Calculated properties

DFT-PBEsol predicts that LaScGa2 (P4/mmm) has a bulk elastic modulus of 71 GPa.